PET-OMat-S (machine-learned potential) predicts that SrBaH$_3$Cl (C2/m) has a shear modulus (Hill average) of 16.52 GPa, a Young's modulus (Hill average) of 42.44 GPa, a Poisson's ratio (Hill average) of 0.285, a longitudinal speed of sound in a polycrystal of 3.798 km/s, a transverse speed of sound in a polycrystal of 2.084 km/s and an elastic Debye temperature of 258.4 K. GGA-PBEsol predicts that Pd$_2$LuBaP$_2$ (P$\bar{3}$m1) (remark: without LO-TO splitting) has a highest zone-center phonon frequency of 313 cm⁻¹. r²SCAN+D3(BJ)-ATM predicts that K5RbOTe2 (I4mm) has a hole mass (harmonic mean over directions) of 0.757 m_e, a highest zone-centre vibration of the computed cell of 338.4 cm⁻¹ and an energy of mixing from Rb6OTe2 and K6OTe2 in the Fm-3m structure of 2.594 meV/atom. r²SCAN gives Hg$_3$S$_2$Se (Pmn2$_1$) (at the lattice parameters of Cd$_3$S$_2$Se) a mean distance to the nearest neighbour of 2.557 Å and a mean distance from the Hg site to its 4 nearest neighbours of 2.583 Å. DD-r²SCANH predicts that Li$_2$KF$_3$ (I4/mmm) has a calculated band gap of 12.88 eV. r²SCAN gives Al$_3$Ga (C2/m) (remark: doubtful: two programs disagree under PBEsol) a lattice constant a of 9.447 Å. r²SCAN predicts that Al$_3$GaN$_3$As (P3m1) has a lattice constant a of 3.310 Å, a lattice constant c of 11.09 Å, a density of 4.222 g/cm³ and a mean distance to the nearest neighbour of 1.973 Å. r²SCAN predicts that Zn$_2$Cd$_4$STe$_5$ (P3m1) has a volume of 31.4 Å³ per atom. r²SCAN gives GaCoRuHf (F$\bar{4}$3m) a formation energy of -0.55 eV per atom. GGA-PBEsol predicts that TiSrSi$_2$O$_7$ (Cmcm) (uniaxial strain ε = -0.75% along [001]) has a static dielectric constant of 10.8. PET-OMAD-S (machine-learned potential) predicts that MoAs (molybdenum monoarsenide) (P$\bar{6}$m2) has a volume of 15.7 Å³ per atom. r²SCAN predicts that MnCu$_4$Se$_4$ (I$\bar{4}$2m) (under 16 GPa) has a lowest optical phonon at the zone centre (negative if imaginary) of 47.33 cm⁻¹. r²SCAN predicts that IrPbKH$_6$ (F$\bar{4}$3m) (remark: doubtful) has a hole mass (harmonic mean over directions) of 2.767 m_e. GGA-PBEsol gives MoTi$_5$C$_3$N$_3$ (P3m1) a calculated band gap of 0.00 eV. DFT-LDA predicts that RhNaSe$_2$ (R$\bar{3}$m) has a hole mass (harmonic mean over directions) of 1.465 m_e, a shear modulus (Hill average) of 30.04 GPa, a Young's modulus (Hill average) of 77.66 GPa, an elastic constant C11 of 140.4 GPa and an elastic constant C12 of 49.88 GPa. HSE predicts that Au$_2$Zr$_8$InMg (I4/mmm) has a formation energy of -0.31 eV per atom. DD-RSH-CAM gives CdNa$_2$I$_4$ (Cmmm) a calculated band gap of 4.67 eV. GGA-PBEsol predicts that Cd$_2$RaSb$_2$ (P$\bar{3}$m1) (under 4 GPa) (remark: without LO-TO splitting) has a highest zone-center phonon frequency of 157 cm⁻¹. GGA-PBEsol predicts that GaTiSi (Cmcm) (-1.2% biaxial strain parallel to (001)) has a lowest optical phonon at the zone centre (negative if imaginary) of 113.1 cm⁻¹. optB86b-vdW gives Bi$_2$Mn$_2$Ba (I4/mmm) (under 0.5 GPa) a net magnetic moment of 0.00 μB per atom. r²SCAN gives CuLi$_4$NI$_2$ (Immm) (remark: doubtful) a hole mass (harmonic mean over directions) of 1.228 m_e. HSE gives PbSi$_5$ (C2/m) (-1.2% biaxial strain parallel to (001)) a volume of 22.4 Å³ per atom. GGA-PBEsol gives HgCd$_3$S$_2$Se$_2$ (P3m1) an elastic constant C44 of 13.44 GPa, a Poisson's ratio (Hill average) of 0.373, a longitudinal speed of sound in a polycrystal of 3.584 km/s, a transverse speed of sound in a polycrystal of 1.612 km/s and an elastic Debye temperature of 181.5 K. HSE predicts that Ni$_6$SiAs (P4/mmm) has a shear modulus (Hill average) of 92.29 GPa, a Young's modulus (Hill average) of 243.0 GPa, an elastic constant C11 of 327.9 GPa, an elastic constant C12 of 168.5 GPa, an elastic constant C13 of 166.6 GPa and an elastic constant C33 of 326.0 GPa.